DFT results

r²SCAN predicts that the NbIr$_2$Ba$_3$KO$_{12}$(01$\bar{1}$2) surface [R3m, #160] has a surface energy per unit area of 0.86 J/m².
r²SCAN predicts that the (111) surface of Mn3Co4Ge6 [Cmm2] has a surface energy per unit area of 1.32 J/m².
r2SCAN+rVV10 predicts that the AsF$_5$(121) surface [I4/m, #87] has a surface energy per unit area of 0.08 J/m².
r2SCAN+rVV10 predicts that the (0001) surface of CaSn2As2 [R-3m] has a surface energy per unit area of 0.34 J/m².
r²SCAN predicts that the RuAlSr$_2$O$_6$(100) surface [Fm$\bar{3}$m, #225] (remark: may be polar) has a surface energy per unit area of 1.42 J/m².
r²SCAN gives the PdFe$_4$Mn$_3$(110) surface [Fmmm, #69] a surface energy per unit area of 1.98 J/m².
r2SCAN+rVV10 predicts that the MnVK$_2$H$_6$(100) surface [Fm$\bar{3}$m, #225] has a surface energy per unit area of 0.68 J/m².
r2SCAN+rVV10 gives the Ti$_2$MgTe$_4$(111) surface [Fd$\bar{3}$m, #227] a surface energy per unit area of 0.51 J/m².
r²SCAN predicts that the (111) surface of Ni12Ga7GeAs4 [Pm] (no spin) has a surface energy per unit area of 1.50 J/m².
r²SCAN predicts that the KBC$_2$O$_6$(20$\bar{1}$) surface [C2, #5] has a surface energy per unit area of 0.58 J/m².
r²SCAN gives the (100) surface of Fe3Co3Ga2 [Pmmm] a surface energy per unit area of 2.15 J/m².
r²SCAN predicts that the SmNaS$_2$(10$\bar{1}$4) surface [R$\bar{3}$m, #166] has a surface energy per unit area of 0.50 J/m².
r²SCAN predicts that the ZrSrO$_3$(10$\bar{1}$7) surface [R$\bar{3}$, #148] has a surface energy per unit area of 0.94 J/m².
r²SCAN predicts that the Fe$_2$MnP$_3$(121) surface [Pnma, #62] has a surface energy per unit area of 1.70 J/m².
r2SCAN+rVV10 predicts that the (100) surface of MgPdTe [F-43m] has a surface energy per unit area of 0.85 J/m².
PBEsol gives the V$_3$Nb$_2$Ge(10$\bar{1}$1) surface [R$\bar{3}$m, #166] a surface energy per unit area of 2.51 J/m².
r²SCAN gives the Al$_6$MoTi(110) surface [P4/mmm, #123] a surface energy per unit area of 1.81 J/m².
r²SCAN gives the ordered Cs$_{0.875}$Li$_{0.125}$Sn(100) surface [Pa$\bar{3}$, #205] (remark: perhaps lowered by a distortion) a surface energy per unit area of 0.21 J/m².
r²SCAN gives the (010) surface of CuV8O20 [Amm2] a surface energy per unit area of 0.62 J/m².
r2SCAN+rVV10 predicts that the luzonite-type In$_{0.25}$Ga$_{0.75}$As(110) surface has a surface energy per unit area of 0.79 J/m².
PBEsol gives the (20-21) surface of La4Cu3In5 [P-6m2] a surface energy per unit area of 0.86 J/m².
r2SCAN+rVV10 gives the AlRuMnTi(111) surface [F$\bar{4}$3m, #216] a surface energy per unit area of 2.34 J/m².
r²SCAN predicts that the V$_2$CrO$_7$(001) surface [I$\bar{4}$m2, #119] has a surface energy per unit area of 0.13 J/m².
r2SCAN+rVV10 predicts that the K$_2$CsAs(111) surface [Fm$\bar{3}$m, #225] has a surface energy per unit area of 0.28 J/m².
r2SCAN+rVV10 gives the barite-type CrPbO$_4$(210) surface (no spin) a surface energy per unit area of 0.40 J/m².
r2SCAN+rVV10 gives the (01-13) Th2PaAuAs2 surface [P-3m1, No. 164] a surface energy per unit area of 1.31 J/m².
r²SCAN predicts that the FeMn$_5$Ge$_3$(11$\bar{2}$0) surface [P6$_3$/mcm, #193] has a surface energy per unit area of 1.23 J/m².
r²SCAN gives the LaCs$_2$F$_5$(001) surface [Pnma, #62] a surface energy per unit area of 0.21 J/m².
r2SCAN+U+rVV10 predicts that the (21-30) surface of FeMoCl6 [P-31m] has a surface energy per unit area of 0.12 J/m².
r2SCAN+rVV10 predicts that the In$_2$Sb$_2$S(11$\bar{2}$6) surface [R$\bar{3}$m, #166] (remark: perhaps lowered by a distortion) has a surface energy per unit area of 0.26 J/m².
r²SCAN gives the GeS$_2$(110) surface [I$\bar{4}$2d, #122] a surface energy per unit area of 0.49 J/m².
r²SCAN gives the Mn$_2$Li$_2$GeO$_5$(001) surface [Cmc2$_1$, #36] a surface energy per unit area of 0.45 J/m².